oxygen-deficient, lanthanum-doped ZrO2 in the tetragonal P42/nmc structure (compensating vacancies on 3.12% of O sites, dopants on 12.5% of cation sites and filling one by one the adjacent cation layers stacked along b of the polar cell), fully relaxed Zr28La4O62 supercell by HSE06 on r²SCAN+rVV10 geometries (remark: not checked against measurements; the tetragonal cell is distorted, and is tetragonal only on average) -> highest occupied energy level vs. that of the polar Pca2_1 polymorph, aligned on the anions -0.11 eV, conduction-band-minimum shift from the polar Pca21 phase's value, anion-aligned 0.20 eV
amorphous In-Ga-Zn-O (In:Ga:Zn = 5:1:6), 11 non-hydroxyl O atoms (those within 4 Å of the defect) at interstitial H (charge -1; as a hydroxyl; nearest metals Zn at 2.3 Å, Zn at 2.3 Å, Zn at 2.5 Å, In at 2.6 Å and Ga at 2.7 Å) by r2SCAN (remark: not checked against measurements; a learned potential made the glass; it may ionize in a larger cell; metals trap two of the electrons, and in HSE06 such forms are almost never as stable as charge +1; includes a lasting rearrangement of the glass; without the cell's charged background, about 0.2 eV higher per unit of positive charge) -> mean O 1s ΔBE (initial state, same atoms, defective minus defect-free) -0.18 eV
aluminium [Fm-3m], As_Al at the ISF on the (111) plane by r²SCAN (VASP) -> Bader charge of As at the site nearest the fault plane -1.5 e, minimum As–Al separation for the site nearest the fault plane 2.827 Å, off-site shift Δr(As) at the site closest to the fault 0.05 Å, Bader charge of As far from the fault -1.5 e, minimum As–Al distance far from the fault plane 2.848 Å, distance of the As atom from its ideal site in the bulk-like region far from the fault 0.00 Å
clean Si-Co-Si trilayer-terminated CoSi2(111) with adsorbed Co(CO)3(NO), non-dissociative adsorption, θ = 0.91 nm⁻² by r²SCAN+rVV10 (remark: at best metastable, as a reacted form is lower in r2SCAN+rVV10) -> shortest bond length between an Co atom of the adsorbate and an Si atom of the surface 2.35 Å, shortest bond length between an N atom of the adsorbate and an Co atom of the surface 1.88 Å, shortest bond length between an N atom of the adsorbate and an Si atom of the surface 1.87 Å, shortest bond length between an O atom of the adsorbate and an Si atom of the surface 1.76 Å, maximum change in N–O bond length upon adsorption 0.286 Å, maximum change in Co–N bond length upon adsorption 0.284 Å